Compound & Space group & Theory & Calculated band gap [eV] \\
\hline
Li2Se3SiTeZn & Pmn2_1 & HSE & 2.29 \\